* PbSnTe2 [R3m], (11-20) surface, 8.8 Å film: DFT (r2SCAN) conduction band minimum below the vacuum level 3.68 eV
* monoclinic Ag2 Al1 [C2/c, #15]: r2SCAN+SOC D(E) averaged from about 0.2 eV below to about 0.2 eV above E$_F$ 0.294 states/eV per atom
* monoclinic Au1 Cu3 Ga4 Sc4 [Pm, #6]: DFT (PBEsol) ΔH$_f$ -0.60 eV per atom
* orthorhombic B1 Rh2 [Pnma, #62], (010) surface plane, slab thickness = 7.5 Å: hybrid DFT (HSE06) (remark: doubtful: it includes the strain energy of another functional's geometry) surface formation energy 1.99 J/m2
* Mn2FeAs [F-43m], (110) surface, 10.0 Å film: DFT (LDA) (remark: doubtful) work function φ 4.80 eV
* rhombohedral Hf3 N4 Nb1 [R-3m, #166]: DFT (PBEsol) elastic stiffness constant C$_{33}$ 449.3 GPa, elastic stiffness constant C$_{44}$ 222.2 GPa, Voigt-Reuss-Hill Poisson ratio ν$_{VRH}$ 0.260, polycrystalline longitudinal sound velocity 6.381 km s⁻¹, S-wave velocity of the polycrystalline material 3.635 km s⁻¹, θ$_D$ from elastic constants 537.9 K
* cubic Al2 Cu3 Ni1 Ti2 [Pn-3m, #224]: EAM (force field) cell volume per atom 14.3 Å³/atom
* monoclinic Co1 Cu2 [P2/m, #10], (001) surface plane, slab thickness = 12.3 Å: hybrid DFT (HSE06) D(E) averaged from about 0.2 eV below to about 0.2 eV above E$_F$ 0.283 states/eV per atom, spin polarisation near the Fermi level -26.17 %, maximum local spin moment 2.190 μ_B
* tetragonal Cd1 Li1 P1 Se4 [I-4, #82], (100) surface plane, slab thickness = 9.3 Å: hybrid DFT (HSE06) calculated minimum direct energy gap 3.008 eV
* monoclinic Ga3 In3 Se1 Te5 [Cm, #8], aluminum replacing gallium (site 2 of 3), substituted fraction x = 1/9: rVV10 substitutional energy -0.24 eV
* UCuBi2 [P4/nmm], (100) surface, 6.8 Å film: hybrid DFT (HSE06) (remark: not the ground state; doubtful: it includes the strain energy of another functional's geometry) surface formation energy 0.57 J/m2
* triclinic Pb1 S3 Sn2 [P-1, #2], neutral sulfur vacancy (site 1 of 3), 36-atom supercell: DD-r2SCANH calculated maximum gap around the Fermi energy 1.553 eV, calculated highest occupied to lowest unoccupied eigenvalue gap 1.553 eV